Calculated properties

TiCoGe (titanium cobalt germanide) [P63mc, hexagonal] by DFT (PBEsol) -> polycrystalline transverse sound velocity 3.003 km/s, elastic Debye temperature θD 420.4 K
ordered NaInS1.5Te0.5 [C2, monoclinic] by DFT (PBEsol) -> polycrystalline transverse sound velocity 1.460 km/s, elastic Debye temperature θD 160.5 K
intermetallic Gd3Co2Zn [P4/mmm, tetragonal] by DFT (PBEsol) (remark: doubtful) -> polycrystalline transverse sound velocity 1.874 km/s, elastic Debye temperature θD 232.1 K
CaLa2CoO6 (calcium lanthanum cobalt oxide) [R-3, rhombohedral] by DFT (r2SCAN) -> polycrystalline transverse sound velocity 3.048 km/s, elastic Debye temperature θD 435.7 K